First-principles data

When the etch step (*Ge)(*Si)(*SiCl)GeCl + Cl2(g) → (*Si)(*SiCl)GeCl2 + *GeCl (Cl2 breaking the Ge-Ge back bond) on Si0.5Ge0.5(100)-(2×1), with one Cl on each dimer atom (at the Ge that starts bonded to Cl at 2.16, Si at 2.40, Si at 2.47 and Ge at 2.44 Å, whose 2.44 Å bond breaks, 1.22 nm² cell) is calculated with transition-state theory on r2SCAN+rVV10 (remark: this method missed its lab check on barriers; a lower path may exist; one random arrangement of the alloy), the decadic logarithm of the barrier-crossing frequency per vacant site in s⁻¹ from the gas at 1 Torr and 25 °C is -15.5, the decadic logarithm of the barrier-crossing frequency per vacant site in s⁻¹ from the gas at 1 Torr and 250 °C is -8.0, the decadic logarithm of the barrier-crossing frequency per vacant site in s⁻¹ from the gas at 1 Torr and 600 °C is -3.9, the decadic logarithm of the barrier-crossing rate constant in s⁻¹ from the adsorbed state at 25 °C is -8.9 and the decadic logarithm of the barrier-crossing rate constant in s⁻¹ from the adsorbed state at 250 °C is -0.3.

We ran HSE06 ΔSCF on r2SCAN+rVV10 geometries on a C atom (in C2H5Zn; bonded to 3 H and C) of the adsorbed product of the step O-SiMe3* + ZnEt2 → O-ZnEt* + SiMe3Et (earlier: SiMe3(NMe2) binds at O-H and loses NMe2 as HNMe2) on (101) surface of α-cristobalite SiO$_2$ with a single-silanol density of 4.9 nm⁻² (adsorbate coverage of 0.61 per nm²) (remark: not checked against measurements; the product may have lower forms) and found that its core-level C 1s binding-energy shift (relative to C bonded to 3 H and C in gaseous ZnEt2) is -0.24 eV.

We ran r2SCAN on a Ga atom (bonded to 4 O at 1.80 to 1.92 Å) in low-density amorphous structure of InGaZnO$_4$ at 4.75 grams per cubic centimetre (defect-free quenched configuration #7) (remark: such values missed their lab check; a learned potential made the glass) and found that its ⁷¹Ga quadrupole coupling constant (C_Q) is 17.1 MHz and its electric-field-gradient (EFG) asymmetry η is 0.89.

We ran ωB97X-D3(BJ) on the protolytic elimination of HCl from SiCl(CH$_3$)$_3$ + HCOOH to form Si(CH$_3$)$_3$(OCHO) in the gas phase and found that its entropy change from separated reactants to the transition state on the singlet potential energy surface at 298 K and 1 bar is -175.1 J/(mol K) and its change in zero-point energy on going from the free reactants to the singlet transition state is 4.1 kJ/mol.

When atomic I adsorbed on Si-terminated ZrSi2(021) (axes c < a < b) is calculated with rev-vdW-DF2 (remark: this method missed its lab check on binding energies), the Gibbs adsorption energy within the harmonic approximation at 200 °C and 10 Pa is -2.02 eV, the Gibbs adsorption energy within the harmonic approximation at 300 °C and 10 Pa is -1.81 eV and the Gibbs adsorption energy within the harmonic approximation at 400 °C and 10 Pa is -1.61 eV.

We ran r2SCAN on ZrO$_2$ (polar orthorhombic, Pca2_1) co-doped with Al on 3.12% and Gd on 3.12% of cation sites, with charge-compensating vacancies on 1.56% of the O sublattice (fully relaxed, one Zr$_{30}$AlGdO$_{63}$ SQS, lowest unconstrained polarization switching pathway found for 32 f.u.) (remark: not checked against measurements) and found that its barrier height for polarization switching is 13.4 meV per formula unit.

We ran ωB97M-V//ωB97X-D3(BJ) on the gas-phase dissociation GeF4(NMe3)⁺ (in loosely held pieces) → GeF3(NMe3) + F⁺ (remark: not checked against measurements) and found that its dissociation energy D_0 is 14.13 eV.

We ran transition-state theory on r2SCAN+rVV10 (no better than guessing on published processes) on the initial uptake of bis(ethylcyclopentadienyl)ruthenium after the inhibitor 1,2,4-triazole (100 Pa; a layer with a one-molecule gap in each cell wherever it stays) on clean Ru(0001) vs. SiOCH modelled as methylated a-SiO$_2$ with 2.8 Si-CH$_3$/nm² and 1.4 OH/nm² (precursor partial pressure 10 Pa) (remark: this method missed its lab check on sticking probabilities; first steps on ideal surfaces, not a film's selectivity; one patch of a glass that a learned potential made; the slab may have a lower form; this approach missed its lab check on selectivity; uptake on Ru(0001) may be too high; uptake on SiOCH may be too high) and found that its log10 of the uptake rate ratio of Ru(0001) to SiOCH at 250 °C is 18.6 and its log10 of the uptake rate ratio of Ru(0001) to SiOCH at 350 °C is 15.6.

We ran scalar-relativistic r2SCAN on the isolated neutral Na–Zr diatomic system (lowest-energy state found, μ > 0 for Zr(δ+) polarity) and found that its μ at 1.8 Å separation is -0.47 D, its μ at 2 Å separation is -0.76 D, its μ at 2.2 Å separation is -0.92 D, its μ at 2.4 Å separation is -1.02 D, its μ at 2.6 Å separation is -1.12 D and its μ at 2.8 Å separation is -1.36 D.

When tricarbonyl(2,3-dimethylbutadiene)ruthenium adsorbed on bare TiSi$_2$(001) in the C54 phase (cell footprint 1.57 nm²) is calculated with r2SCAN+rVV10 (remark: the slab has a lower form), the shortest O–Ti distance between the molecule and the surface (O in the molecule, Ti in the surface) is 1.90 Å, the shortest C–Si distance between the molecule and the surface (C in the molecule, Si in the surface) is 1.90 Å, the shortest Ru–Si distance between the molecule and the surface (Ru in the molecule, Si in the surface) is 2.44 Å, the maximum adsorption-induced C–O bond stretching in the molecule is 20 % and the net QTAIM (Bader) charge of the adsorbed species is -3.52 e.

We ran r2SCAN+rVV10 on the reaction Nb-O + H2O → Nb-OH + H-O of one molecule with one Nb-O bond in Nb$_2$O$_5$ in the amorphous state (one bond chosen as representative, 2 Å long, coordination 6 O at the attacked Nb and 2 Nb at the leaving O, angle at that O 163°) (remark: a learned potential made the glass) and found that its calculated band gap E$_g$ at Γ of the pristine host (no molecule present) is 3.30 eV and its calculated HOMO–LUMO gap of the reactant-complex cell at Γ is 3.29 eV.

We ran B2GP-PLYP-D3(BJ)//ωB97X-D3(BJ) on the reaction Ru(CO)$_4$(N$_2$)(g) + e⁻ → Ru(CO)$_4$⁻(g) + N$_2$(g) (remark: not checked against measurements) and found that its thermodynamic threshold energy at 0 K is -1.60 eV.

We ran rev-vdW-DF2 on the band of the up-and-down vibration of H bonded to three Ru (one mode per cell) at the reacting site before the step Br* + H* → HBr (earlier: HBr dissociates at a bond to H) on clean (0001) surface of ruthenium (cell covering 1.0 square nanometres) (remark: not checked against measurements) and found that its integrated IR absorption intensity per cell, polarised along the surface normal is 0.3 km/mol.

When the reaction [CHO2]* + Ru(tmm)(CO)3 → [CHO2]Ru(tmm)(CO)2* + CO (Ru(tmm)(CO)3 = tricarbonyl(trimethylenemethane)ruthenium) at a full inhibitor layer of HCOOH (bound by HCOOH + NH2* → CHO2* + NH3; 4.3 per nm²) on amorphous Si$_3$N$_4$ surface with 4.3 NH$_2$ nm⁻² and 4.3 NH nm⁻² (cell footprint 1.16 nm²) is calculated with r2SCAN+rVV10 (remark: an unconfirmed saddle; one patch of a glass that a learned potential made; the slab has a lower form), the partial charge of the reacting O atom at the transition state from Bader analysis is -1.21 e, the partial charge of the reacting Ru atom at the transition state from Bader analysis is 0.90 e and the partial charge of the reacting C atom at the transition state from Bader analysis is 1.16 e.

When methanesulfonic acid adsorbed on amorphous HfO2 with 6.7 OH per nm² (1.19 nm² cell) is calculated with transition-state theory on optB88-vdW//r2SCAN+rVV10 (remark: not checked against measurements; one patch of a glass that a learned potential made), the Arrhenius parameter E$_a$ of molecular desorption at 250 °C is 1.14 eV, the log10(k$_{des}$/s⁻¹) for molecular desorption at 150 °C is 4.2, the log10(k$_{des}$/s⁻¹) for molecular desorption at 250 °C is 6.8, the log10(k$_{des}$/s⁻¹) for molecular desorption at 350 °C is 8.6 and the log10(k$_{des}$/s⁻¹) for molecular desorption at 450 °C is 9.8.

We ran r2SCAN+rVV10//rev-vdW-DF2 on SiH$_2$N(CH$_3$)$_2$ adsorbed on the (010) surface of NiSi with mixed Ni/Si termination (lattice parameters b < a < c) (remark: the same calculation in rev-vdW-DF2 missed its lab check) and found that its formation energy relative to CH$_4$(g), NH$_3$(g), SiH$_4$(g) and H$_2$(g) is -0.42 eV.